Calculated properties

Calculations on zinc-blende BP ([001] axis strained uniaxially by -2.4%) with PET-MAD-S 1.6 (machine-learned potential) yield a lowest zone-center optical phonon frequency (negative if imaginary) of 815.6 cm⁻¹.